PBEsol (partly with r²SCAN force constants) + T-matrix and Boltzmann transport gives Mg in an interstitial position in rhombohedral ZnInGaO<sub>4</sub> [R3m, rhombohedral] (ordered model, charge +2, no free-carrier scattering, 1e20 defects/cm³) (remark: the same calculation in r2SCAN missed its lab check on dopants that give free carriers; the defect's scattering is probably a little low; the real, disordered material conducts heat much less well) a mean phonon-defect scattering rate (0.5 THz) of 0.036 ns⁻¹, a mean phonon-defect scattering rate (1 THz) of 0.56 ns⁻¹ and a mean phonon-defect scattering rate (1.5 THz) of 3.6 ns⁻¹.
PBEsol (partly with r²SCAN force constants) + T-matrix and Boltzmann transport gives H on Se's site in zinc-blende ZnSe [F-43m] (charge +1, H relaxed off the site, no free-carrier scattering, 1e20 defects/cm³) (remark: the same calculation in r2SCAN missed its lab check on dopants that give free carriers; the defect's scattering is probably a little low) a mean phonon-defect scattering rate (0.5 THz) of 0.40 ns⁻¹, a mean phonon-defect scattering rate (1 THz) of 12 ns⁻¹, a mean phonon-defect scattering rate (1.5 THz) of 77 ns⁻¹, a mean phonon-defect scattering rate (2 THz) of 67 ns⁻¹ and a mean phonon-defect scattering rate (3 THz) of 88 ns⁻¹.
PBEsol (partly with r²SCAN force constants) + T-matrix and Boltzmann transport predicts that Si in an interstitial position in bixbyite In<sub>2</sub>O<sub>3</sub> (charge +4, no free-carrier scattering, 1e20 defects/cm³) (remark: the same calculation in r2SCAN missed its lab check on dopants that give free carriers; the defect's scattering is probably a little low) has a mean phonon-defect scattering rate (0.5 THz) of 0.40 ns⁻¹, a mean phonon-defect scattering rate (1 THz) of 8.6 ns⁻¹, a mean phonon-defect scattering rate (1.5 THz) of 67 ns⁻¹, a mean phonon-defect scattering rate (2 THz) of 130 ns⁻¹, a mean phonon-defect scattering rate (3 THz) of 170 ns⁻¹ and a mean phonon-defect scattering rate (4 THz) of 150 ns⁻¹.
PBEsol (partly with r²SCAN force constants) + T-matrix and Boltzmann transport predicts that interstitial Si in beta-Ga2O3 [C2/m] (charge +4, no free-carrier scattering, 1e20 defects/cm³) (remark: the same calculation in r2SCAN missed its lab check on dopants that give free carriers; the defect's scattering is probably a little low; rough, as a distortion around the defect is nearly unstable) has a mean phonon-defect scattering rate (1.5 THz) of 160 ns⁻¹, a mean phonon-defect scattering rate (2 THz) of 200 ns⁻¹, a mean phonon-defect scattering rate (3 THz) of 290 ns⁻¹, a mean phonon-defect scattering rate (4 THz) of 220 ns⁻¹ and a mean phonon-defect scattering rate (6 THz) of 240 ns⁻¹.